ScPdSi in #62 by DFT-PBEsol (remark: without LO-TO splitting) -> highest zone-center phonon 360 cm⁻¹
Au2In in I4/mmm by PET-OMAD-S (machine-learned potential) -> bulk modulus 105 GPa
hexagonal-diamond Ge, +3% shear strain between [0001] and [11-20] by B1WC (remark: doubtful: the gap is so narrow that the bands may be crossed or inverted) -> calculated band gap 0.11 eV
NbIrAgAl in #216 by DFT (LDA) -> formation energy -0.30 eV per atom
In$_4$Al$_2$PAs$_5$ in #156 by DFT-PBEsol (remark: doubtful: the gap is so narrow that the bands may be inverted) -> electron effective mass 0.03 electron masses
CaNi$_2$PtAl$_2$ in #65 by MACE-MPA-0 (machine-learned potential) -> shear modulus (Hill average) 60.05 GPa, Young's modulus (Hill average) 150.6 GPa, highest zone-centre vibration of the computed cell 327.5 cm⁻¹, energy of mixing from CaNi3Al2 and CaPt3Al2 in the P6/mmm structure -45.98 meV/atom, Poisson's ratio (Hill average) 0.254, longitudinal speed of sound in a polycrystal 5.114 km/s
KRhSe$_2$ in #160, +1.5% biaxial strain in the (0001) plane by PBEsol+SOC -> calculated smallest direct gap 0.807 eV
TlSe-type InGaTe$_2$ in #140, +2% biaxial strain in the (110) plane by DFT-PBEsol (remark: doubtful) -> lowest optical phonon at the zone centre (negative if imaginary) -38.86 cm⁻¹